DFT results

Crystal	Symmetry	Case	Method	Remark	Result	observed
BaAg2SiSTe3	P1	neutral S-on-Si antisite, 32-atom cell	DFT (r2SCAN)	doubtful	calculated largest energy gap near the Fermi level 0.348 eV	-
Si	C2/m	-	DD-r2SCANH	-	calculated largest energy gap near the Fermi level 1.308 eV; calculated occupied-unoccupied gap 1.308 eV	Si (crystalline, Fd-3m): band gap = 1.1 eV
Nb2Cu4K2TeSe7	P1	close dopant pair	hybrid DFT (HSE06)	-	calculated largest energy gap near the Fermi level 2.189 eV; calculated occupied-unoccupied gap 2.189 eV; pair interaction energy (negative = attractive) -0.033 eV	-
chalcopyrite AlCuS2	-	point defect B_Al, B doping level: 25%	r2SCANh	-	calculated largest energy gap near the Fermi level 2.876 eV; calculated occupied-unoccupied gap 2.876 eV	undoped AlCuS2 (chalcopyrite, I-42d): band gap = 3.5 eV (direct)
γ-Y2Si2O7	P21/c	-	GW (G0W0@r2SCAN)	-	calculated largest energy gap near the Fermi level 7.189 eV; calculated occupied-unoccupied gap 7.189 eV	-
SrAs	Immm	point defect V_As (q = 0), 32-atom supercell	TPSS	doubtful: the moment doesn't fit the electron count, so bands are partly filled on this k-mesh	calculated largest energy gap near the Fermi level 0.262 eV; calculated occupied-unoccupied gap 0.000 eV	-
CsBiO2	C2/c	neutral Bi vacancy, 32-atom cell	hybrid DFT (HSE06)	-	calculated largest energy gap near the Fermi level 1.515 eV; calculated occupied-unoccupied gap 1.515 eV; net spin magnetic moment per cell 1 Bohr magnetons; maximum site-projected spin moment 0.317 Bohr magnetons	-
SnSrO3	C222_1	-	r2SCAN+D3(BJ)	-	calculated largest energy gap near the Fermi level 2.902 eV; calculated occupied-unoccupied gap 2.902 eV	SnSrO3 (Pnma): band gap = 4.16 eV
Cu6TaVTe8	P-4m2	Sb substituting for Te (next to 3 Cu and 1 V), 6.25% Sb	DFT (r2SCAN)	-	calculated largest energy gap near the Fermi level 0.734 eV; calculated occupied-unoccupied gap 0.000 eV	-
PtZrSSe3	Pm	-	r2SCAN+D3(BJ)	-	calculated largest energy gap near the Fermi level 0.445 eV; calculated occupied-unoccupied gap 0.445 eV	-
ZnS	P3m1	point defect Mg_Zn (site 5 of 8), 1 out of 24	HSE12	-	calculated largest energy gap near the Fermi level 3.736 eV; calculated occupied-unoccupied gap 3.736 eV	ZnS (sphalerite, F-43m): band gap = 3.8 eV (p-type)
SrAs2S4	P1	point defect Cu_i (q = 0), 35-atom supercell	hybrid DFT (HSE06)	-	calculated largest energy gap near the Fermi level 1.209 eV; calculated occupied-unoccupied gap 0.000 eV	-